Computed values

Formula & Theory & Remark & Adsorption energy (in its physisorption well on the upper side, negative if bound) [eV] \\
\hline
one argon atom on suspended monolayer 1H-WSe2 with a single top-side selenium vacancy & rev-vdW-DF2 on r2SCAN+rVV10 geometries & r2SCAN+rVV10 missed its lab check on the few such cases measured & -0.093 \\